β-Si3N4 in P6_3/m, #176, Si-site Na, -3 charge state, 1 × 10²⁰ defects per cm³, at 300 K within the relaxation time approximation, excluding scattering by free carriers by r²SCAN + T-matrix and Boltzmann transport (remark: this method missed its lab check on dopants that give free carriers; the defect's scattering is probably a little low; this method makes the pure crystal's conductivity far too high) -> frequency at which the cumulative κ_L reaches 50% of its total 2.6 THz, mean free path below which phonons carry 50% of the heat 440 nm
zinc-blende InP in F-43m, F on P's site, charge +2, F relaxed off the site, no free-carrier scattering, 1e20 defects/cm³, 300 K, relaxation-time approximation by r²SCAN + T-matrix and Boltzmann transport (remark: this method missed its lab check on dopants that give free carriers; the defect's scattering is probably a little low; rough, as a distortion around the defect is nearly unstable) -> frequency at which the cumulative κ_L reaches 50% of its total 0.76 THz, mean free path below which phonons carry 50% of the heat 320 nm
3C-SiC in F-43m, #216, Si-site Ge, 1e20 neutral defects per cm³ at 300 K, in the relaxation time approximation by HSE06 (partly with r²SCAN force constants) + T-matrix and Boltzmann transport (remark: the same calculation in r2SCAN missed its lab check; may not be converged in the phonon mesh) -> frequency at which the cumulative κ_L reaches 50% of its total 3.0 THz, mean free path below which phonons carry 50% of the heat 960 nm
wurtzite AlN in P63mc, Hf on Al's site, charge +1, no free-carrier scattering, 1e20 defects/cm³, 300 K, relaxation-time approximation by HSE06 (partly with r²SCAN force constants) + T-matrix and Boltzmann transport (remark: the same calculation in r2SCAN missed its lab check on dopants that give free carriers; the defect's scattering is probably a little low) -> frequency at which the cumulative κ_L reaches 50% of its total 7.1 THz, mean free path below which phonons carry 50% of the heat 45 nm
wurtzite GaN in P63mc, As on N's site, neutral, 1e20 defects/cm³, 300 K, relaxation-time approximation by PBEsol (partly with r²SCAN force constants) + T-matrix and Boltzmann transport (remark: the same calculation in r2SCAN missed its lab check) -> frequency at which the cumulative κ_L reaches 50% of its total 2.1 THz, mean free path below which phonons carry 50% of the heat 630 nm
Ge, substitutional Li dopant, within the relaxation time approximation at 300 K, 1 × 10^20 defects per cm^3, each with charge -1 and 2 unpaired electrons, no scattering by free carriers by PBEsol (partly with r²SCAN force constants) + T-matrix and Boltzmann transport (remark: the same calculation in r2SCAN missed its lab check on dopants that give free carriers; leaves out scattering by the defect's spin or reorientation; rough, as its electronic state depends on the k-points; the host's gap nearly or wholly closes in this functional; rough, as an atom is too loosely held to be harmonic) -> frequency at which the cumulative κ_L reaches 50% of its total 0.78 THz, mean free path below which phonons carry 50% of the heat 590 nm
Si, substitutional Be dopant, -2 charge state, 1 × 10²⁰ defects per cm³, at 300 K within the relaxation time approximation, excluding scattering by free carriers by PBEsol (partly with r²SCAN force constants) + T-matrix and Boltzmann transport (remark: the same calculation in r2SCAN missed its lab check on dopants that give free carriers) -> frequency at which the cumulative κ_L reaches 50% of its total 2.1 THz, mean free path below which phonons carry 50% of the heat 810 nm
c-BAs, Li interstitial defect, +1 charge state, 1 × 10²⁰ defects per cm³, at 300 K within the relaxation time approximation, excluding scattering by free carriers by PBEsol (partly with r²SCAN force constants) + T-matrix and Boltzmann transport (remark: the same calculation in r2SCAN missed its lab check on dopants that give free carriers) -> frequency at which the cumulative κ_L reaches 50% of its total 4.0 THz, mean free path below which phonons carry 50% of the heat 390 nm